First-principles data

Crystal	Symmetry	System	Functional	Shortest N-Mo interatomic distance [Å]
Mo	Im-3m	Si-N pair (Si on Mo's site and interstitial N), 108-site supercell, 1.76 Å apart, sharing no host neighbours, N beside 5 Mo	DFT-r2SCAN	2.01